At the r²SCAN level, Hf2ZrN4 (Cmcm) shows a bulk-to-shear modulus ratio of 1.77, a longitudinal sound velocity of 6.57 km/s, a shear wave velocity of 3.73 km/s, an average elastic wave velocity vm of 4.15 km/s, a Debye temperature θD of 540 K and a κL,min of 1.5 W/(m K).